Task: estimate the transition-state theory on ωB97M-V//r2SCAN+rVV10 result for diethylzinc adsorbed on a full inhibitor layer of (dimethylamino)trimethylsilane (bound by SiMe3(NMe2) + H* → SiC3H9* + C2H7N; 2.5 per nm²) on amorphous HfO2 with 6.7×10¹⁴ OH/cm² (1.19 nm² periodic slab, gas held at 10 Pa) (remark: not checked against measurements; one patch of a glass that a learned potential made; with estimated vibrations).
Answer: log₁₀ of the equilibrium fractional surface coverage of the undissociated molecule at 250 °C, reactions excluded -7.2